Formula	Functional	Signed vertical distance of Sc above the clean slab's top atoms [angstrom]	Sc displacement from the ideal lattice site [angstrom]	Nearest Sc–Rh separation [angstrom]	QTAIM charge of Sc [e]	Maximum displacement of the host atoms [angstrom]
Sc substituting for one Rh atom at a depth of 1.2 Å in Rh(110)	rev-vdW-DF2	-1.03	0.17	2.64	1.44	0.11